First-principles data

PBE run on Zr10Al3Sb3 (P-62m), -2.4% biaxial strain in the (0001) plane finished: electronic density of states near the Fermi level (within about 0.4 eV) = 0.664 states/eV per atom, energy relative to the unstrained structure = 22.55 meV/atom, mean in-plane normal stress in the tension-positive convention = -7.204 GPa